Calculated properties

When the reaction Lu(OH)3(g) + e⁻ → Lu(OH)2(g) + OH⁺(g) + 2e⁻ is calculated with ωB97M-V//ωB97X-D3(BJ) (remark: not checked against measurements), the thermochemical threshold at 0 K is 18.16 eV.
When single-layer SnSe with the SnS-type structure (εxx = εyy = +1%, geometry optimized from a polar structure) is calculated with r²SCAN+rVV10 (remark: not checked against measurements), the a_armchair is 4.526 Å, the lattice constant along the zigzag direction is 4.218 Å, the geometric thickness (between the outermost planes of atomic centers) is 2.90 Å, the polar metal displacement (armchair direction) is 0.400 Å, the in-plane P_2D is 316 pC/m and the effective charge per metal atom averaged over the polar displacement is 4.7 e.
We ran r2SCAN on vacancy-compensated Tb-doped Pca2₁ Hf0.5Zr0.5O2, Tb on 12.5% of cation sites and vacancies on 3.12% of O sites (zero stress, one Hf14Zr14Tb4O62 special quasirandom structure (SQS)) (remark: not checked against measurements) and found that its unit-cell parameter a is 5.281 Å, its b-axis lattice constant is 5.095 Å and its unit-cell dimension along the c axis is 5.146 Å.
We ran ωB97M-V//ωB97X-D3(BJ) on the gas-phase dissociative electron attachment e⁻ + GaMe2(NH3) → GaMe(NH3) + CH3⁻ (remark: not checked against measurements) and found that its thermochemical threshold at 0 K is 1.55 eV.
When the TiC(001)/Cu(111) (rock-salt/fcc) heterostructure (stack given from the bottom upwards, 3:5 matched surface cells, coherency strain up to 1.3%, azimuthal misorientation 14° between successive crystals' close-packed rows) is calculated with r2SCAN (remark: an idealized interface), the interlayer spacing (between the lower TiC and the upper Cu) is 1.96 Å, the minimum C–Cu separation between the underlying TiC and the overlying Cu is 1.94 Å and the minimum Ti–Cu separation between the underlying TiC and the overlying Cu is 2.74 Å.
When gaseous Ru(CO)3(N2) (name: tricarbonyl(dinitrogen)ruthenium) is calculated with ωB97M-V//ωB97X-D3(BJ) (remark: not checked against measurements; unsure, as CCSD(T) disagrees), the adiabatic IP is 7.01 eV.
When the exchange reaction Nb(CH3)3Cl2(g) + Si2H6(g) → NbH(CH3)3Cl(g) + SiH3SiH2Cl(g) is calculated with CCSD(T)//ωB97X-D3(BJ) (remark: not checked against measurements), the enthalpy change from reactants to products at 298 K is 84.1 kJ/mol.
We ran RPBE-D3//r²SCAN+rVV10 on Me2AlCl on H-terminated Si(111) (one H per top-layer Si atom) (associative (non-dissociative) adsorption at 0.87 nm⁻²) (remark: not checked against measurements) and found that its E_ads (vs. ½ [AlMe2Cl]2) is 0.13 eV.
When Al/Ir-terminated IrAl(110) with adsorbed AlF is calculated with detailed balance with unit sticking on optB88-vdW//rev-vdW-DF2 (remark: the same calculation in rev-vdW-DF2 missed its lab check on binding energies), the log10 k_des (s⁻¹) at 200 °C is -16.2, the log10 k_des (s⁻¹) at 300 °C is -10.6 and the log10 k_des (s⁻¹) at 400 °C is -6.8.
We ran RPBE//rev-vdW-DF2 on atomic N adlayer on Si-terminated NbSi2(10-12) (cell cross-section 1.53 nm^2) (remark: not checked against measurements; the surface itself rearranges; at best metastable in rev-vdW-DF2; may be far too high, as forms that rebuild the surface were set aside) and found that its mean energy of formation per adsorbate from N2(g) at 14.3 per nm² is -0.18 eV and its mean energy of formation per adsorbate from N2(g) at 15.0 per nm² is -0.12 eV.
We ran B2GP-PLYP-D3(BJ)//ωB97X-D3(BJ) on the gas-phase dissociative ionization e⁻ + SiF3(dmae) → SiF3⁺ + dmae + 2 e⁻ (dmae: 2-dimethylaminoethoxo) (remark: not checked against measurements) and found that its thermochemical threshold at 0 K is 14.73 eV.
When the gas-phase dissociation SeH(OtBu) → Se(OtBu) + H is calculated with ωB97M-V//ωB97X-D3(BJ) (remark: not checked against measurements), the bond strength (BDE, 0 K) is 2.90 eV.
We ran transition-state theory on r²SCAN+rVV10 (no better than guessing on published processes) on the initial uptake of (ethylcyclopentadienyl)(pyrrolyl)ruthenium after the inhibitor aniline (100 Pa; a layer with a one-molecule gap in each cell wherever it stays) on bare Ru(0001) versus amorphous SiO2 with 4.1 OH per nm² (precursor at 10 Pa) (remark: this method missed its lab check on sticking probabilities; first steps on ideal surfaces, not a film's selectivity; one patch of a glass that a learned potential made; the limits are for a further step that takes 1 s or no time; the slab has a lower form; this approach missed its lab check on selectivity; uptake on Ru(0001) may be too high; uptake on SiO2 is rough) and found that its lower bound on the uptake rate on Ru(0001) relative to that on SiO2 at 150 °C, as log10 is 0.0 and its upper limit of the common logarithm of the uptake rate on Ru(0001) divided by that on SiO2, 150 °C is 7.1.
We ran HSE06 on r²SCAN geometries on an In atom (neighbours O at 2.02, 2.07, 2.18 and 2.42 Å; nearest metal In at 3.15 Å; 2.07 Å from the defect) with the most spin in its sphere at an O vacancy (charge +1; the missing O was bonded to 4 In; nearest metals In at 1.9 Å, In at 2.1 Å, In at 2.3 Å, In at 2.8 Å and Zn at 3.8 Å) in amorphous In-Ga-Zn oxide (In:Ga:Zn = 3:1:1) (remark: a learned potential made the glass; the structure isn't a minimum in HSE06; this form is never the stable one in HSE06) and found that its site-projected s spin magnetisation (PAW sphere) is 0.077 electrons, its np↑ − np↓ within the atomic PAW sphere is 0.065 electrons and its d-orbital spin population in the atom's PAW sphere is 0.007 electrons.
When w-AlN:Sc with Sc at 8.33% of cation sites (zero stress, single Al44Sc4N48 SQS, monodomain state) is calculated with r2SCAN, the stiffness coefficient C11 is 377 GPa, the stiffness coefficient C12 is 141 GPa, the stiffness coefficient C13 is 115 GPa, the stiffness coefficient C33 is 331 GPa and the stiffness coefficient C44 is 116 GPa.
When the reaction Ru(EtCp)2 → C14H17Ru* + H* (by C-H scission; Ru(EtCp)2 = bis(ethylcyclopentadienyl)ruthenium) at a full inhibitor layer of benzotriazole (bound by benzotriazole → C6H5N3*; 1.9 per nm²) on pristine Ru(0001) (1.57 nm² surface unit cell, gas-phase pressure of 10 Pa) is calculated with transition-state theory on optB88-vdW//r²SCAN+rVV10 (remark: not checked against measurements; assumes that the H is carried off; with estimated vibrations), the log₁₀ of the net reaction rate per surface site (s⁻¹) at 150 °C, side reactions ignored is 4.2, the log₁₀ of the net reaction rate per surface site (s⁻¹) at 250 °C, side reactions ignored is 4.1 and the log₁₀ of the net reaction rate per surface site (s⁻¹) at 350 °C, side reactions ignored is 4.0.
When Sn on In's site beside a vacancy of Se in free-standing monolayer InSe is calculated with HSE06 (remark: the defect holds the carrier little better than the perfect sheet does; such values missed their lab check), the trap level Et − Ev (+1/+2) is -0.59 eV, the trap depth Ec − Et (+1/+2) is 2.86 eV and the ε(+2/+1) − E_vac is -7.03 eV.
When wurtzite-phase bulk Al0.67Sc0.33N (ordered alloy with zigzag chains of the rarer cation, at -2% biaxial strain in its (0001) plane) is calculated with r²SCAN+rVV10 (remark: not checked against measurements), the edge a of its 12-atom cell is 5.524 Å, the edge b of its 12-atom cell is 5.544 Å and the edge c of its 12-atom cell is 5.069 Å.
When the reaction SiCl2I2* → SiCl2I* + I* on Ru/Si-terminated CsCl-type RuSi(110) is calculated with RPBE//rev-vdW-DF2 (remark: not checked against measurements), the reaction energy E_rxn, non-interacting separate adsorbates is -1.63 eV.
When the reaction Mg-O + H2O → Mg-OH + H-O of one molecule with one Mg-O bond in amorphous MgAl2O4 network (at one 2.14 Å bond picked for a low product, with the attacked Mg bonded to 5 O, and the leaving O to 2 Al and 2 Mg at angles of 106°, 116° and 130° to the bond, at the transition state) is calculated with r²SCAN+rVV10 (remark: a learned potential made the glass; other bonds change too), the imaginary frequency ν‡ with the rest of the glass network frozen is 105 cm⁻¹, the interatomic distance from the attacked Mg center to the leaving-group O is 3.53 Å, the internuclear distance r between the attacked magnesium and the oxygen of the attacking molecule is 2.08 Å, the separation of the migrating hydrogen from the molecule-derived oxygen is 1.00 Å and the separation between the departing oxygen and the hydrogen being transferred is 1.89 Å.
When a surface Ru atom (bonded to 6 Al and 4 Ru, and to Cl of the adsorbate; 0.1 Å above the adsorbate-free surface's top heavy atom; one of 4 alike) beside reacted Cl2 (split into 2 × Cl (on Al and Ru)) on clean RuAl(110) (areal coverage of 1.00 per square nanometer) is calculated with r²SCAN on r²SCAN+rVV10 geometries (remark: other products may be lower), the ground-state QTAIM charge of Ru is -1.53 e and the final-state Bader charge of Ru, including the core-hole charge is -1.40 e.
We ran LAK on r²SCAN geometries on an H atom (of a hydroxyl; nearest O at 0.970 and 2.23 Å; its O has Ga at 2.02 Å (which has 5 O), Zn at 2.02 Å (5 O), Ga at 2.08 Å (5 O)) at interstitial H (charge +1; as a hydroxyl; nearest metals Ga at 2.4 Å, Ga at 2.7 Å, Zn at 2.7 Å, Ga at 2.8 Å and Ga at 3.2 Å) in amorphous form of InGaZnO4 (remark: such values missed their lab check, which had only other elements; a learned potential made the glass; includes a lasting rearrangement of the glass) and found that its ²H quadrupole coupling C_Q (eQV_zz/h) is 0.284 MHz and its asymmetry parameter η of the electric field gradient tensor is 0.01.
When interstitial Si in YSi (Cmcm, #63) is calculated with RPBE + transition-state theory with r²SCAN vibrations (remark: the same calculation in r2SCAN missed its lab check on diffusion in compounds; a lower path may exist), the base-10 logarithm of the c-axis defect diffusivity in cm²/s at 300 °C is -8.9.
We ran PBE0-D3(BJ)//ωB97X-D3(BJ) on gaseous InMeF2 (name: difluoro(methyl)indium) (remark: not checked against measurements) and found that its VIE is 11.42 eV, its adiabatic IP is 10.42 eV, its vertical EA is 0.36 eV, its EA (adiabatic) is 1.40 eV and its anion vertical electron detachment energy (VEDE) is 2.37 eV.
When Hf(MeCp)2Me(OMe) adsorbed on bare W(110) (associative (non-dissociative) adsorption at 0.67 nm⁻²) is calculated with r²SCAN+rVV10 (remark: partly dissociated, with a bond stretched by over 18%; at best metastable, as a reacted form is lower in r2SCAN+rVV10), the E_def,surf is 0.32 eV, the adsorbate contribution to the deformation energy is 3.64 eV, the E_int between the deformed adsorbate and surface is -6.50 eV and the ΔEc,nl on adsorption (nonlocal dispersion term) is -1.39 eV.
When an O atom (bonded to H and C) of gaseous pivalic acid (tBuCOOH) (isolated gas-phase molecule) is calculated with RPBE ΔSCF on r²SCAN+rVV10 geometries, the vacuum-referenced O 1s core-level binding energy calibrated against one experimental peak is 539.68 eV and the O 1s core-level shift with respect to O bound to 2 H atoms in gaseous H2O is -0.22 eV.
We ran ωB97X-D3(BJ) on gaseous TiCl4(OH2) (name: aquatetrachlorotitanium) and found that its net Hirshfeld charge on the Ti atom is 0.39 e, its min. signed Hirshfeld charge on one Cl atom is -0.16 e, its highest Hirshfeld charge on any Cl atom is -0.13 e and its Hirshfeld charge on the aqua ligand is 0.19 e.
When an O atom (bonded to 3 Ga; 2.91 Å from the defect) at an O vacancy (charge 0; the missing O was bonded to 2 Ga and 1 Zn; nearest metals Ga at 1.6 Å, Ga at 1.8 Å, Zn at 2.5 Å, Ga at 3.0 Å and Ga at 3.3 Å) in amorphous ternary oxide containing gallium and zinc in a mole ratio of 5 to 1 is calculated with HSE06 on r²SCAN geometries (remark: such values missed their lab check; a learned potential made the glass), the ¹⁷O quadrupolar coupling constant C_Q is 5.30 MHz.
We ran r²SCAN+rVV10//rev-vdW-DF2 on the surface reaction Mo(HN(CH3)2)(NH2)(ads) → Mo(NH2)(ads) + HN(CH3)2(ads) on Mo/N-terminated β-Mo2N(001) (remark: the same calculation in rev-vdW-DF2 missed its lab check) and found that its activation energy from the adsorbed reactant is 0.63 eV.
When the post-reaction complex for the gas-phase ligand metathesis WOF4 + AlH(CH3)2 → WH(O)F3 + Al(CH3)2F (calculated as a singlet) is calculated with ωB97X-D3(BJ) (ωB97X-V for some structures), the entropy change from the isolated reactants at 298 K and 1 bar is -169.2 J/(mol K).
We ran r²SCAN+rVV10 on single K atom on unsupported 1H-phase MoS2 monolayer with one substitutional O at an upper-face S site (at the transition state for crossing the sheet) and found that its z − z_mid, with z_mid the mid-plane of the sheet is -0.23 Å, its Bader partial charge of potassium is 0.64 e, its μ_K (Hirshfeld) is 0.04 μB, its total spin moment M_tot is 1 μB, its shortest K-O distance is 2.23 Å and its shortest K-Mo distance is 2.30 Å.
When a free-standing (001) slab of monoclinic (P21/c) HfO2 with 6 cation layers (2×1 cell, bare, doped with 1 Al for Hf and 1 interstitial H per 53 Å² cell, dopants in the middle layers) is calculated with one-shot HSE06 on r²SCAN+rVV10 orbitals and geometries (remark: not checked against measurements; the k-mesh can miss a band edge), the ionization energy of the surface with the higher vacuum level is 8.17 eV, the depth of the valence band maximum below the lower of the two surface vacuum levels is 8.13 eV, the electron affinity of the surface with the higher vacuum level is 2.78 eV, the EEA on the low-vacuum-level side of the slab is 2.73 eV and the calculated band gap (counting any surface states) is 5.40 eV.